With r2SCAN+rVV10, we obtain for a surface O atom (bonded to 4 Zn; 1.7 Å below the adsorbate-free surface's top heavy atom) beside reacted XeF2 (split into FXe (on O) and F (on Zn)) on fluorinated wurtzite ZnO(10-10), with 11.9 F per nm² (coverage 0.75 per nm²) (remark: the surface is metastable, as it has a lower form; other products may be lower) a smallest bonded O–Zn distance of 1.87 angstrom and a length of the longest oxygen–zinc bond of 2.19 angstrom.
With HSE06 on r2SCAN+rVV10 geometries, we obtain for tetragonal (P42/nmc) Hf0.25Zr0.75O2 with Sr on 6.25% of the cation sites and compensating vacancies on 3.12% of the O sites (stress-free, one quasi-random Zr23Hf7Sr2O62 cell) (remark: not checked against measurements; the tetragonal cell is distorted, and is tetragonal only on average; nearer to cubic than to tetragonal) a calculated bandgap (counting any defect levels) of 5.61 eV.
Calculations on yttrium in place of an tantalum atom in amorphous Ni₅₀Ta₅₀ (averaged over sites) with r²SCAN (remark: not checked against measurements; a learned potential made the glass; only 2 sites gave a value) yield a substitutional defect formation energy (bulk Y and bulk Ta reservoirs) of 1.49 eV.
Calculations on the reaction O-Co(MeCp)* + H2O → O-Co(OH)* + MeCpH (co-reactant's ligand exchange; following O-H* + Co(MeCp)2 → O-Co(MeCp)* + MeCpH; the grafted Co is bonded to one O and one OH of the surface) on α-cristobalite SiO2(101) with 4.9 single silanols per nm² (1.63 nm² cell) with rev-vdW-DF2//r2SCAN+rVV10 (remark: not checked against measurements; the reference surface relaxed to a lower form) yield a ΔE_ads before reaction (negative if bound) of -1.28 eV, a reaction energy ΔE, separated reactants → separated products of 0.73 eV, a reaction energy at the most stable site found, from separated reactants to separated products of 0.70 eV, a reaction energy ΔE, separated reactants → adsorbed products (before desorption) of -0.43 eV and an E_des of the gaseous product of 1.15 eV.